Calculated properties

r2SCAN+rVV10 predicts that the reaction Si-O + H2 → Si-H + H-O of one molecule with one Si-O bond in amorphous HfSiO4 (at one 1.62 Å bond picked for a low transition state, with the attacked Si bonded to 4 O, and the leaving O to 1 Si and 2 Hf at angles of 98° and 155° to the bond, in the product) (remark: a learned potential made the glass; other bonds change too; the attacked bond doesn't fully break) has a net atomic charge on the attacked Si (Bader) of 3.18 e, an AIM charge on the departing oxygen atom of -1.46 e, a QTAIM charge of the molecule's attacking H atom of -0.68 e and an AIM charge on the hydrogen atom being transferred of 0.67 e.
r2SCAN+rVV10 predicts that the reaction Si-C + HF → Si-F + H-C of one molecule with one Si-C bond in Si$_{32}$C$_{16}$O$_{48}$H$_{32}$ model of organosilicate glass (SiCOH) in which one bridge in four is CH$_{2}$ (product of attack on Si (linked to 2 O, 2 C) with C leaving (linked to 2 H, 2 Si, at 105°/109°/118° to the bond), for one representative linkage of 1.85 Å) (remark: the glass is a bond-switching model) has a net atomic charge on the attacked Si (Bader) of 3.16 e, an AIM charge on the departing carbon atom of -0.73 e, a net Bader charge on the reacting molecule's F of -0.86 e and an AIM charge on the hydrogen atom being transferred of 0.00 e.
r2SCAN+rVV10 predicts that the reaction Si-H + H2 → Si-H + H2 of one molecule with one Si-H bond in hydrogenated amorphous silicon nitride (a-SiN:H, 20 at.% H, Si$_{44}$N$_{62}$H$_{26}$ supercell) (at one 1.48 Å bond picked as typical, with the attacked Si bonded to 1 H and 3 N, and the leaving H to 1 Si, before the molecule comes) (remark: the glass is a bond-switching model) has a net atomic charge on the attacked Si (Bader) of 2.99 e and an AIM charge on the departing hydrogen atom of -0.67 e.
r2SCAN+rVV10 predicts that the reaction Si-O + HF → Si-F + H-O of one molecule with one Si-O bond in Al$_{2}$SiO$_{5}$ in the amorphous state (at a single typical bond 1.63 Å long, where the attacked silicon has 4 Si–O bonds and the leaving oxygen has 2 O–Si bonds 170° apart, ahead of the molecule's arrival) (remark: a learned potential made the glass) has a net atomic charge on the attacked Si (Bader) of 3.26 e and an AIM charge on the departing oxygen atom of -1.66 e.
r2SCAN+rVV10 predicts that the reaction Si-O + H2 → Si-H + H-O of one molecule with one Si-O bond in Si$_{40}$O$_{40}$N$_{18}$C$_{10}$H$_{14}$ model of amorphous SiOCN with 11 at.% hydrogen (at one 1.66 Å bond picked for a low product, with the attacked Si bonded to 2 O, 1 N and 1 C, and the leaving O to 2 Si at an angle of 172° to the bond, before the molecule comes) (remark: the glass is a bond-switching model) has a net atomic charge on the attacked Si (Bader) of 3.09 e and an AIM charge on the departing oxygen atom of -1.64 e.
r2SCAN+rVV10 gives the reaction Si-O + HF → Si-F + H-O of one molecule with one Si-O bond in low-density SiO$_{2}$ glass (pre-reaction complex at a representative 1.61 Å Si–O bond, attacked Si coordinated by 4 O, leaving O by 2 Si at 146° to that bond) (remark: the glass is a bond-switching model) a net atomic charge on the attacked Si (Bader) of 3.25 e, an AIM charge on the departing oxygen atom of -1.63 e, a net Bader charge on the reacting molecule's F of -0.80 e and an AIM charge on the hydrogen atom being transferred of 0.77 e.
r2SCAN+rVV10 gives the reaction Si-OH + H2O → Si-OH + H2O of one molecule with one Si-OH bond in SiO$_{2}$ glass with six Si atoms per OH group (represented by Si$_{36}$O$_{75}$H$_{6}$) (at one 1.62 Å bond picked for a low product, with the attacked Si bonded to 4 O, and the leaving O to 1 H and 1 Si at an angle of 116° to the bond, before the molecule comes) (remark: the glass is a bond-switching model) a net atomic charge on the attacked Si (Bader) of 3.26 e and an AIM charge on the departing oxygen atom of -1.44 e.
r2SCAN+rVV10 predicts that the reaction Si-C + H2 → Si-H + H-C of one molecule with one Si-C bond in hydrogenated amorphous silicon carbide (SiC:H) with 42% H (modelled as Si40C44H60) (at one 2.1 Å bond picked for a low product, with the attacked Si bonded to 4 C, and the leaving C to 4 Si at angles of 98°, 109° and 128° to the bond, with the molecule beside it, before it reacts) (remark: the glass is a bond-switching model) has a net atomic charge on the attacked Si (Bader) of 2.52 e, an AIM charge on the departing carbon atom of -2.63 e, a QTAIM charge of the molecule's attacking H atom of 0.00 e and an AIM charge on the hydrogen atom being transferred of -0.02 e.
r2SCAN+rVV10 gives the reaction Si-O + H2 → Si-H + H-O of one molecule with one Si-O bond in Si$_{2}$N$_{2}$O in the amorphous state (at one 1.63 Å bond picked for a low transition state, with the attacked Si bonded to 3 O and 1 N, and the leaving O to 2 Si at an angle of 120° to the bond, before the molecule comes) (remark: a learned potential made the glass) a net atomic charge on the attacked Si (Bader) of 3.19 e and an AIM charge on the departing oxygen atom of -1.62 e.
r2SCAN+rVV10 predicts that the reaction Si-CH3 + H2O → Si-OH + CH4 of one molecule with one Si-CH3 bond in porous organosilicate glass (SiCOH) with two methyl groups to three Si (modelled as Si27C18O45H54) (at one 1.83 Å bond picked for a low transition state, with the attacked Si bonded to 3 O and 1 C, and the leaving C to 3 H and 1 Si at angles of 110°, 110° and 112° to the bond, before the molecule comes) (remark: the glass is a bond-switching model) has a net atomic charge on the attacked Si (Bader) of 3.16 e and an AIM charge on the departing carbon atom of -0.74 e.
r2SCAN+rVV10 gives the reaction Si-H + CH3OH → Si-OCH3 + H2 of one molecule with one Si-H bond in non-crystalline SiCN hydrogenated to 39 at.% H (cell formula Si$_{36}$N$_{22}$C$_{28}$H$_{54}$) (at one 1.49 Å bond picked as typical, with the attacked Si bonded to 2 H and 2 C, and the leaving H to 1 Si, in the product) (remark: the glass is a bond-switching model) a net atomic charge on the attacked Si (Bader) of 2.88 e and a net Bader charge on the reacting molecule's O of -1.41 e.
r2SCAN+rVV10 predicts that the reaction Si-O + NH3 → Si-NH2 + H-O of one molecule with one Si-O bond in phosphosilicate glass (PSG) with P:Si = 1:8 (Si$_{32}$P$_{4}$O$_{74}$ model) (pre-reaction complex at a representative 1.62 Å Si–O bond, attacked Si coordinated by 4 O, leaving O by 2 Si at 131° to that bond) (remark: the glass is a bond-switching model) has a net atomic charge on the attacked Si (Bader) of 3.26 e, an AIM charge on the departing oxygen atom of -1.62 e, a net Bader charge on the reacting molecule's N of -1.21 e and an AIM charge on the hydrogen atom being transferred of 0.38 e.
r2SCAN+rVV10 gives the reaction Si-C + NH3 → Si-NH2 + H-C of one molecule with one Si-C bond in Si$_{28}$B$_{24}$N$_{54}$C$_{8}$H$_{10}$ model of amorphous SiBCN with 8 at.% hydrogen (transition state for one representative 1.81 Å Si–C bond, attacked Si coordinated by 2 N and 2 C, leaving C by 2 B and 2 Si at 81°, 104° and 132° to that bond) (remark: the glass is a bond-switching model; other bonds change too; the attacked bond doesn't fully break) a net atomic charge on the attacked Si (Bader) of 2.97 e, an AIM charge on the departing carbon atom of -2.39 e, a net Bader charge on the reacting molecule's N of -1.44 e and an AIM charge on the hydrogen atom being transferred of 0.25 e.
r2SCAN+rVV10 gives the reaction Si-O + H2 → Si-H + H-O of one molecule with one Si-O bond in F-doped silicon oxide (SiOF) with 7 at.% F (amorphous Si$_{36}$F$_{8}$O$_{68}$ model) (at one 1.62 Å bond picked for a low transition state, with the attacked Si bonded to 1 F and 3 O, and the leaving O to 2 Si at an angle of 122° to the bond, with the molecule beside it, before it reacts) (remark: the glass is a bond-switching model) a net atomic charge on the attacked Si (Bader) of 3.27 e, an AIM charge on the departing oxygen atom of -1.62 e, a QTAIM charge of the molecule's attacking H atom of 0.01 e and an AIM charge on the hydrogen atom being transferred of 0.00 e.
r2SCAN+rVV10 predicts that the reaction Si-H + NH3 → Si-NH2 + H2 of one molecule with one Si-H bond in non-crystalline SiCN hydrogenated to 21 at.% H (cell formula Si$_{46}$N$_{32}$C$_{26}$H$_{28}$) (at one 1.49 Å bond picked as typical, with the attacked Si bonded to 1 H, 1 N and 2 C, and the leaving H to 1 Si, in the product) (remark: the glass is a bond-switching model; other bonds change too) has a net atomic charge on the attacked Si (Bader) of 2.92 e and a net Bader charge on the reacting molecule's N of -1.48 e.
r2SCAN+rVV10 predicts that the reaction Si-O + HF → Si-F + H-O of one molecule with one Si-O bond in Si$_{4}$O$_{5}$N$_{2}$ in the amorphous state (one 1.59 Å bond taken as typical, in a 128° Si–O–Si linkage with 4 O on the attacked Si and 2 Si on the leaving-group O, once the product has formed) (remark: a learned potential made the glass; the attacked bond doesn't fully break) has a net atomic charge on the attacked Si (Bader) of 3.29 e, an AIM charge on the departing oxygen atom of -1.52 e, a net Bader charge on the reacting molecule's F of -0.85 e and an AIM charge on the hydrogen atom being transferred of 0.68 e.
r2SCAN+rVV10 predicts that the reaction Si-N + H2 → Si-H + H-N of one molecule with one Si-N bond in amorphous silicon nitride with excess silicon and 13 at.% incorporated H (SiN:H, simulated as Si$_{52}$N$_{56}$H$_{16}$) (at one 1.79 Å bond picked for a low product, with the attacked Si bonded to 3 N and 1 Si, and the leaving N to 3 Si at angles of 111° and 128° to the bond, at the transition state) (remark: the glass is a bond-switching model) has a net atomic charge on the attacked Si (Bader) of 1.80 e, an AIM charge on the departing nitrogen atom of -2.13 e, a QTAIM charge of the molecule's attacking H atom of -0.50 e and an AIM charge on the hydrogen atom being transferred of 0.39 e.
r2SCAN+rVV10 predicts that the reaction Si-N + NH3 → Si-NH2 + H-N of one molecule with one Si-N bond in Si$_{3}$N$_{4}$ in the amorphous state (molecule still intact beside one typical 1.84 Å bond, original first shell of the target Si: 4 N, of the leaving N: 3 Si at 102° and 118° to the bond) (remark: a learned potential made the glass; other bonds change too; the molecule is no longer intact at the start) has a net atomic charge on the attacked Si (Bader) of 3.09 e, an AIM charge on the departing nitrogen atom of -2.21 e, a net Bader charge on the reacting molecule's N of -1.57 e and an AIM charge on the hydrogen atom being transferred of 0.50 e.
r2SCAN+rVV10 predicts that the reaction Si-O + H2O → Si-OH + H-O of one molecule with one Si-O bond in organosilicate glass (SiCOH) with CH3/Si = 1 (Si$_{22}$C$_{22}$O$_{33}$H$_{66}$ model) (at one 1.65 Å bond picked for a low transition state and for a low product, with the attacked Si bonded to 3 O and 1 C, and the leaving O to 2 Si at an angle of 128° to the bond, with the molecule beside it, before it reacts) (remark: the glass is a bond-switching model) has a net atomic charge on the attacked Si (Bader) of 3.14 e, an AIM charge on the departing oxygen atom of -1.64 e, a net Bader charge on the reacting molecule's O of -1.26 e and an AIM charge on the hydrogen atom being transferred of 0.62 e.
r2SCAN+rVV10 predicts that the reaction Si-O + HCl → Si-Cl + H-O of one molecule with one Si-O bond in amorphous silicon oxycarbide with 9% C and no H (modelled as Si42C10O64) (at one 1.65 Å bond picked for a low transition state, with the attacked Si bonded to 3 O and 1 C, and the leaving O to 2 Si at an angle of 92° to the bond, at the transition state) (remark: the glass is a bond-switching model; the highest of 2 saddles) has a net atomic charge on the attacked Si (Bader) of 3.11 e, an AIM charge on the departing oxygen atom of -1.55 e, a net Bader charge on the reacting molecule's Cl of -0.63 e and an AIM charge on the hydrogen atom being transferred of 0.58 e.
r2SCAN+rVV10 gives the reaction Si-O + HF → Si-F + H-O of one molecule with one Si-O bond in amorphous SiOₓ with x = 1.5 (modelled as Si44O66) (at one 1.63 Å bond picked as typical, with the attacked Si bonded to 3 O and 1 Si, and the leaving O to 2 Si at an angle of 146° to the bond, in the product) (remark: the glass is a bond-switching model) a net atomic charge on the attacked Si (Bader) of 2.43 e, an AIM charge on the departing oxygen atom of -1.47 e, a net Bader charge on the reacting molecule's F of -0.86 e and an AIM charge on the hydrogen atom being transferred of 0.67 e.
r2SCAN+rVV10 predicts that the reaction Si-N + HF → Si-F + H-N of one molecule with one Si-N bond in Hf$_{2}$Si$_{2}$O$_{5}$N$_{2}$ in the amorphous state (at one 1.69 Å bond picked for a low transition state, with the attacked Si bonded to 3 O and 1 N, and the leaving N to 1 Si and 3 Hf at angles of 95°, 97° and 138° to the bond, in the product) (remark: a learned potential made the glass; other bonds change too; the molecule falls apart with no barrier; the attacked bond doesn't fully break) has a net atomic charge on the attacked Si (Bader) of 3.21 e, an AIM charge on the departing nitrogen atom of -1.80 e, a net Bader charge on the reacting molecule's F of -0.87 e and an AIM charge on the hydrogen atom being transferred of 0.42 e.
r2SCAN+rVV10 predicts that the reaction Si-O + H2O → Si-OH + H-O of one molecule with one Si-O bond in borophosphosilicate glass with a 3:2:14 molar ratio of boron to phosphorus to silicon (model composition Si$_{28}$B$_{6}$P$_{4}$O$_{75}$) (one 1.61 Å bond taken as typical, in a 144° Si–O–Si linkage with 4 O on the attacked Si and 2 Si on the leaving-group O, once the product has formed) (remark: the glass is a bond-switching model) has a net atomic charge on the attacked Si (Bader) of 3.26 e, an AIM charge on the departing oxygen atom of -1.50 e, a net Bader charge on the reacting molecule's O of -1.51 e and an AIM charge on the hydrogen atom being transferred of 0.67 e.